DFT results

| Crystal | Space group | System | Method | Remark | Result | measured |
|---|---|---|---|---|---|---|
| 6H-silicon carbide | #186 | carbon-site sulfur (S(C)) (site 1 of 3), 1 in 24 | r2SCAN | doubtful: the cell, or its vacuum, may be too small for this result | calculated largest energy gap near the Fermi level 0.402 eV | undoped SiC (6H, P63mc): band gap 3.03 eV (0 K, indirect) |
| Pt3TiTeSe7 | Cm | sheet, 1 layer | HSE06+D3(BJ) | - | calculated smallest direct gap 1.507 eV | - |
| CsNiBr3 | P63/mmc | (11-20) surface, 7.4 Å film | HSE06 | - | mean distance to the closest neighbouring atom 2.759 Å; separation of the film's two opposite outermost atomic planes 6.949 Å; smallest interatomic separation 2.501 Å | - |
| AgGa6 | P4/mmm | - | LDA | - | density of electronic states g(E) within roughly 0.4 eV on either side of the Fermi level 0.352 states/eV per atom | - |
| Ca2Au3InAl4 | P-4m2 | neutral In-on-Au antisite (5-fold site), 30-atom cell | r2SCAN | - | density of electronic states g(E) within roughly 0.4 eV on either side of the Fermi level 0.381 states/eV per atom | - |
| In4N2PAs | #156 | - | r2SCAN | - | a 3.873 Å; lattice constant c 12.83 Å | - |
| MoW3S4Se2Te2 | #156 | sulfur-site chlorine (Cl(S)) (site 4 of 4), 1 in 16 | r²SCAN+D3(BJ)-ATM | doubtful: it includes the strain energy of another functional's geometry | substitutional energy 1.44 eV | - |
| AuAgRb2H6 | #139 | - | HISS | - | calculated bandgap energy 3.48 eV | - |
| Pt3Rb2S4 | #69 | sulfur-site bismuth (Bi(S)), 1 in 16 | HSE06 | - | a 6.446 Å; length of lattice vector b 10.90 Å; lattice constant c 13.63 Å; average distance from the dopant site to its 3 nearest neighbors 2.697 Å; per-atom volume change ΔV/V_0 2.450 % | - |
| RbMoTeO6 | P312 | - | PBEsol | - | density of electronic states g(E) within roughly 0.2 eV on either side of the Fermi level 0.194 states/eV per atom | - |
| WMo4Ge10 | Fmmm | Bi substituting for Ge (next to 5 Ge, 2 Mo and 3 W), 1 in 30 | MACE-MPA-0 (machine-learned potential) | - | substitutional energy 2.28 eV | - |
| Sn2Pd4YMg | #166 | - | PBEsol | without LO-TO splitting | highest-frequency Γ mode without LO–TO splitting 276 1/cm | - |
| Al3Ru6NbTi2 | #164 | niobium-site manganese (Mn(Nb)), 1 in 4 | PBEsol | - | substitutional energy 0.97 eV | - |
| AlZr6As2 | #189 | - | MS-B86bl | - | E_f -0.78 eV atom⁻¹ | - |
| Co2Zr2TiHfSi4 | #21 | - | r2SCAN | - | B_0 145 GPa | - |
| Au8Zn2Sn | C2/m | (001) surface, 12.8 Å film | PET-OMAD-S (machine-learned potential) | - | surface energy 1.10 J/m² | - |